Formula	Symmetry	Functional	Result
Fe$_{3}$Co$_{5}$	Cmmm	r2SCAN	shear modulus 108 GPa; Young's modulus 275 GPa
C49 TiSi2	Cmcm	PBEsol	net moment 0.00 μB per atom
LiTiIO$_{6}$	R$\bar{3}$	r2SCAN+rVV10	density 4.36 g/cm³; energy above competing phases 95 meV/atom; cohesive energy 4.41 eV/atom
Ta7Se2S	C2/m	r2SCAN+rVV10	density 13.44 g/cm³; energy above competing phases 55 meV/atom; cohesive energy 7.18 eV/atom; states at Fermi level 0.45 per eV per atom
TiSi2O6	C2	r2SCAN+U	energy of formation -3.12 eV per atom
Pb12Ti11TcO35F	Fmm2	HSEsol	calculated band gap 2.27 eV
Ba$_{4}$TiBi$_{4}$(211) surface	P$\bar{4}$3n	r2SCAN+rVV10	surface energy 0.74 J/m²
Zn2GaVN4	Pbca	r2SCAN	density 5.50 g/cm³; energy above competing phases 38 meV/atom; cohesive energy 4.27 eV/atom
GaTi3O8	Immm	r2SCAN	largest atomic moment 0.35 μB; magnetisation 0.00 T; size of the spin polarisation at Fermi level 0.00 %; lead of parallel spins over the best other order -11 meV per magnetic atom
Li$_{7}$BiS$_{2}$	C2/m	r2SCAN+rVV10	energy of formation -1.08 eV per atom
BaZrGe$_{3}$O$_{9}$	P$\bar{6}$c2	r2SCAN	net moment 0.00 μB per atom
MgZnGaS$_{3}$Cl(100) surface	P2/c	r2SCAN	surface energy 0.04 J/m²